{"compound": "amorphous SiO2 with 4.1 OH/nm²", "system": "reaction [C2H2N3]* + Ru(EtCp)2 → EtCp* + [C2H2N3]Ru(EtCp) (Ru(EtCp)2 = bis(ethylcyclopentadienyl)ruthenium) at a full inhibitor layer of 1,2,4-triazole (bound by triazole + OH* → C2H2N3* + H2O; 3.4 per nm²), less one molecule per cell,, 1.45 nm² supercell, gas pressure 10 Pa", "method": "transition-state theory on r2SCAN+rVV10", "remark": "not checked against measurements; a higher saddle may lie on the way; from a constrained structure, not a true saddle; one patch of a glass that a learned potential made; the by-product is still bonded; the slab has a lower form; with estimated vibrations", "lg(r_net / s⁻¹) per site, competing pathways excluded, T = 150 °C": -37.0, "lg(r_net / s⁻¹) per site, competing pathways excluded, T = 250 °C": -30.6, "lg(r_net / s⁻¹) per site, competing pathways excluded, T = 350 °C": -26.2}
{"compound": "amorphous InGaZnO4 with a low mass density of 5.53 g cm⁻³", "system": "Ga atom (bonded to 4 O; 3.33 Å from the defect) at an O vacancy holding one H (charge -1; as H on metal; the missing O was bonded to 1 Ga and 2 Zn; nearest metals Ga at 1.6 Å, Zn at 2.4 Å, Zn at 2.8 Å, Zn at 3.3 Å and Ga at 3.3 Å)", "method": "LAK on r2SCAN geometries", "remark": "such values missed their lab check; a learned potential made the glass; metals trap two of the electrons, and in HSE06 such forms are almost never as stable as charge +1", "gallium-71 quadrupolar coupling C_Q [MHz]": -12.8}
{"compound": "organosilicate glass (SiCOH) with one methyl group to three Si (modelled as Si30C10O55H30)", "system": "one N2 molecule, at one cell's bottleneck, centred 1.79 Å from the nearest atom of the undisturbed glass, closest contact N to H 2.48 Å, at the transition state", "method": "r2SCAN+rVV10", "remark": "the glass is a bond-switching model; what the saddle joins is unconfirmed; the top is approximate, as no saddle converged", "maximum guest harmonic frequency in the frozen-host approximation [1/cm]": 2490, "guest harm. vib. freq. (2nd highest, glass fixed) [1/cm]": 140, "3rd highest harmonic frequency of the guest (host atoms fixed) [1/cm]": 110, "guest harm. vib. freq. (4th highest, glass fixed) [1/cm]": 70, "guest harm. vib. freq. (5th highest, glass fixed) [1/cm]": 70}
{"compound": "reaction cyclo[CCHCHCHCHCH]* → CHCHCHCHCHC* on Ru/Si-terminated CsCl-type RuSi(110)", "method": "RPBE//rev-vdW-DF2", "intrinsic activation energy of the surface step, from the adsorbed reactant [eV]": 1.55}
{"compound": "rutile germanium dioxide", "space_group": "P42/mnm", "system": "diffusion of interstitial carbon, path: the lowest for long-range travel along one line, charge +4", "method": "DFT (PBEsol)", "remark": "not checked against measurements", "minimum eigenvalue of ΔP_ij = P_ij(saddle) − ⟨P_ij(ground state)⟩, averaged over orientations, P being the elastic dipole tensor (positive for expansion) [eV]": -11.7, "middle eigenvalue of ΔP = P_saddle − ⟨P_ground state⟩, with ⟨ ⟩ the average over orientations (positive for lattice expansion) [eV]": 7.0, "largest principal value of the saddle-point elastic dipole tensor relative to the orientationally averaged ground-state dipole tensor (positive for lattice expansion) [eV]": 16.5}
{"compound": "gas-phase reaction AsH2(OH) → AsH + H2O", "method": "transition-state theory on CCSD(T)//PBE0-D3(BJ)", "remark": "not checked against measurements; the products need a change of spin", "log10 k∞ (s⁻¹) at 200 °C": -10.4, "log10 k∞ (s⁻¹) at 300 °C": -6.2, "log10 k∞ (s⁻¹) at 400 °C": -3.3}
{"compound": "formation of PtH(CH3)2I from Pt(CH3)2 and HI by gas-phase oxidative addition", "method": "ωB97X-D3(BJ)", "I–H distance in the product (broken bond) [Å]": 3.87, "I-H Mayer BO (cleaved bond, product)": 0.07, "Pt-I distance in the product (new bond) [Å]": 2.58, "MBO(Pt–I) for the new bond in the product": 0.84, "Pt-H distance in the product (new bond) [Å]": 1.52, "MBO(Pt–H) for the new bond in the product": 0.83}
{"compound": "NiSi2 thermal ALD with alternating Ni(CO)4 and SiH2Cl2 pulses, Ni(CO)4 first, on Si-terminated NiSi2(111)", "system": "doses: 10 Pa for 2 s then 100 Pa for 10 s, with 5 s purges", "method": "a mean-field microkinetic model on optB88-vdW//rev-vdW-DF2 (worse than guessing on published processes)", "remark": "this model missed its lab check; growth from the precursor alone may be false; the model has no sink for the precursor's carbon, so any that stays limits growth; saturation is unsure, as dense layers rebuild the surface; unlimited, CVD-like growth from an endless supply of gas, off the film's composition", "net growth per cycle of nickel at a deposition temperature of 300 °C [atoms/nm²]": 1.7, "net growth per cycle of silicon at a deposition temperature of 300 °C [atoms/nm²]": 0.00, "net growth per cycle of nickel at a deposition temperature of 400 °C [atoms/nm²]": 5.8, "net growth per cycle of silicon at a deposition temperature of 400 °C [atoms/nm²]": 3.6}